{"compound": "Zr4CuGe", "space_group": "I422", "method": "r2SCAN meta-GGA", "Vzz at the Zr nucleus [×10²¹ V/m²]": 6.84, "Zr quadrupolar asymmetry parameter ηQ": 0.46, "magnitude of e²qQ/h at the Zr site [MHz]": 29.1, "position of the highest-frequency peak in the zirconium NQR spectrum [MHz]": 8.40, "Vzz at the Cu nucleus [×10²¹ V/m²]": -1.32, "Cu quadrupolar asymmetry parameter ηQ": 0.00}